ordered Mg$_{0.25}$Cd$_{0.25}$Zn$_{0.5}$O in P3m1, no. 156, (11-20) surface, thickness t = 5.0 Å by HSE06@PBE => ionization potential 7.10 eV
ordered Zr$_{0.5}$Ti$_{0.5}$C in R-3m, no. 166, (11-20) surface, thickness t = 6.4 Å by DFT (PBE) => mean distance to the closest neighbouring atom 2.066 Å, vertical distance between the film's topmost and bottommost nuclei 4.769 Å, minimum nearest-neighbour distance 2.020 Å